First-principles data

According to r2SCAN meta-GGA, MoNi₅Zn₄ (#123) has an elastic stiffness C11 of 305 GPa, an elastic stiffness C12 of 102 GPa, an elastic stiffness C13 of 158 GPa, an elastic stiffness C33 of 227 GPa, an elastic stiffness C44 of 129 GPa and an elastic stiffness C66 of 66.2 GPa.